TiVMnCo in P4mm was studied in r2SCAN, where its magnitude of the V quadrupole coupling constant equals 1.20 MHz, its highest V NQR frequency equals 0.257 MHz, its principal component of the electric field gradient at the manganese site equals 0.75 ×10²¹ V/m², its manganese electric field gradient (EFG) asymmetry parameter equals 0.00, its magnitude of the Mn quadrupole coupling constant equals 5.97 MHz and its highest Mn NQR frequency equals 1.79 MHz. Within r2SCAN, Sr3GaAlSi2 in Imm2 is found to have a magnitude of the Al quadrupole coupling constant of 4.16 MHz and a highest Al NQR frequency of 1.16 MHz. ZrNiAl3 in Pnma was studied in r2SCAN, where its magnitude of the Ni quadrupole coupling constant equals 10.9 MHz and its highest Ni NQR frequency equals 5.51 MHz. Ba2ZrSe2S2 in I4/mmm was studied in r2SCAN+rVV10, where its magnitude of the S quadrupole coupling constant equals 0.912 MHz and its highest S NQR frequency equals 0.522 MHz. Within r2SCAN, SrMgPd2In4 in Amm2 is found to have a magnitude of the Mg quadrupole coupling constant of 6.81 MHz and a highest Mg NQR frequency of 1.84 MHz. Within r2SCAN, LaCo2PN in Cmcm is found to have a magnitude of the N quadrupole coupling constant of 1.17 MHz and a highest N NQR frequency of 0.975 MHz. C4H6BCrF5N2 in C2/c was studied in r2SCAN+rVV10, where its magnitude of the B quadrupole coupling constant equals 0.289 MHz, its highest B NQR frequency equals 0.163 MHz, its principal component of the electric field gradient at the nitrogen site equals -5.01 ×10²¹ V/m², its nitrogen electric field gradient (EFG) asymmetry parameter equals 0.08, its magnitude of the N quadrupole coupling constant equals 2.47 MHz and its highest N NQR frequency equals 1.90 MHz. Within r2SCAN+rVV10, CuInUSe3 in Cmcm is found to have a magnitude of the In quadrupole coupling constant of 25.5 MHz and a highest In NQR frequency of 4.17 MHz. ordered TiZnGa0.5Al0.5 in P-6m2 was studied in r2SCAN, where its magnitude of the Ga quadrupole coupling constant equals 22.3 MHz, its highest Ga NQR frequency equals 11.2 MHz, its principal component of the electric field gradient at the aluminum site equals 2.10 ×10²¹ V/m², its aluminum electric field gradient (EFG) asymmetry parameter equals 0.00, its magnitude of the Al quadrupole coupling constant equals 7.45 MHz and its highest Al NQR frequency equals 2.23 MHz. Within r2SCAN, Y2ScAl in Imm2 is found to have a magnitude of the Al quadrupole coupling constant of 1.40 MHz and a highest Al NQR frequency of 0.383 MHz. Within r2SCAN+U, CaCoSi4O10 in Ccce is found to have a magnitude of the Co quadrupole coupling constant of 43.4 MHz and a highest Co NQR frequency of 8.55 MHz. TaNbNiP in P21/m was studied in r2SCAN, where its magnitude of the Nb quadrupole coupling constant equals 32.9 MHz, its highest Nb NQR frequency equals 5.38 MHz, its principal component of the electric field gradient at the nickel site equals -1.82 ×10²¹ V/m², its nickel electric field gradient (EFG) asymmetry parameter equals 0.58, its magnitude of the Ni quadrupole coupling constant equals 7.12 MHz and its highest Ni NQR frequency equals 3.75 MHz.